crystal & space group & case & method & result & expt. \\
\hline
Y2Ni2S5 & Cmc21 & - & r²SCAN & density 4.67 g/cm³; energy above competing phases 86 meV/atom; cohesive energy 5.06 eV/atom & - \\
tetragonal cobalt rhodium silicide Co$_{3}$RhSi$_{2}$ & P4/mmm & - & r²SCAN & formation energy -0.30 eV per atom & - \\
PtAu2ZrO5 & Pm & - & r²SCAN & largest atomic moment 0.43 μB; magnetisation 0.02 T; size of the spin polarisation at Fermi level 47 %; lead of parallel spins over the best other order -9 meV per magnetic atom & - \\
trigonal bismuth copper indium selenide BiCuInSe$_{4}$ & P3m1 & - & r2SCAN+rVV10 & formation energy -0.44 eV per atom & - \\
Cs3Au3Bi2 & Ibam & - & r²SCAN & volume 42.3 Å³ per atom & - \\
tetragonal potassium barium telluride K$_{2}$BaTe$_{2}$ & P4/nmm & - & r2SCAN+rVV10 & volume 40.8 Å³ per atom & - \\
MnWO4 & Cm & - & BEEF-vdW & calculated least direct gap 1.12 eV & - \\
triclinic CoSb$_{2}$S$_{2}$O$_{4}$F$_{12}$ & P-1 & - & r2SCAN+U+rVV10 & formation energy -2.08 eV per atom & - \\
tetragonal Pt$_{2}$CoGa intermetallic & I4/mmm & - & r²SCAN & gain of a spin spiral over the lowest collinear order 0.0 meV per magnetic atom; twist of the spin spiral 0 ° per nm; angle from collinear of the spiral's nearest spins that turn 0.00 °; share of a twist's cost that competing couplings take away 75 % & - \\
PbMg2O4 & Imma & - & HSE06, with r2SCAN's spin-orbit correction & calculated band gap in the cell 1.72 eV & - \\
FePdSb4 & P21212 & - & r²SCAN & largest atomic moment 1.60 μB; magnetisation 0.00 T; size of the spin polarisation at Fermi level 0.00 %; lead of parallel spins over the best other order -50 meV per magnetic atom & - \\
monoclinic SrFe$_{4}$Si$_{2}$P$_{2}$ & C2/m & - & r²SCAN & volume 15.9 Å³ per atom & - \\
orthorhombic SiTe$_{2}$ & Ibam & - & rev-vdW-DF2 & density 4.67 g/cm³; energy above competing phases 43 meV/atom & SiTe2 (phase not stated): density 4.39 g/cm³ \\
CuMgAlTe3 & P3m1 & - & r2SCAN+rVV10 & magnetic moment 0.00 μB per atom & - \\
cubic CeMgCu$_{4}$ intermetallic & F-43m & - & r²SCAN & largest atomic moment 0.72 μB; magnetisation 0.00 T; size of the spin polarisation at Fermi level 0.00 %; lead of parallel spins over the best other order -28 meV per magnetic atom & - \\
monoclinic Ba$_{2}$SiSb$_{6}$ & P2$_{1}$/m & - & r²SCAN & formation energy -0.49 eV per atom & - \\
monoclinic lithium samarium yttrium telluride LiSm$_{2}$YTe$_{5}$ & C2/m & - & r²SCAN & density 5.69 g/cm³; energy above competing phases 0 meV/atom & - \\
monoclinic AlO(NO$_{3}$) & P2$_{1}$/c & - & r2SCAN+rVV10 & formation energy -1.53 eV per atom & - \\
cubic lanthanum copper oxide LaCuO$_{3}$ & Pm-3m & - & r2SCAN+U, by a search for non-collinear orders & net moment with spins free to turn 0.00 μB per formula unit & - \\
orthorhombic Zr$_{3}$O$_{4}$NF & Amm2 & - & r²SCAN & density 6.57 g/cm³; energy above competing phases 198 meV/atom; cohesive energy 7.03 eV/atom & - \\
Ga(HF2)F2 & P21/c & - & r2SCAN+rVV10 & volume 10.5 Å³ per atom & - \\
tetragonal rubidium uranium oxide RbU$_{2}$O$_{6}$ & P4mm & - & harmonic phonons (r2SCAN+U, with PBEsol+U's Born charges) & lowest optical phonon at Γ (negative if imaginary) by r2SCAN+U 68 cm⁻¹; highest phonon at Γ without the LO shift by r2SCAN+U 739 cm⁻¹; lowest phonon among the waves that double the cell (negative if imaginary) by r2SCAN+U -192 cm⁻¹; most imaginary phonon (negative, or 0 if there is none) by r2SCAN+U -192 cm⁻¹; top of the phonon spectrum by r2SCAN+U 825 cm⁻¹ & - \\
rhombohedral Sr$_{2}$NiPd$_{3}$ intermetallic & R-3m & (20-25) surface, spin polarization neglected & r²SCAN & work function 2.81 eV & - \\
RbInGeCl6 & P3 & no spin & r²SCAN & volume 31.9 Å³ per atom & - \\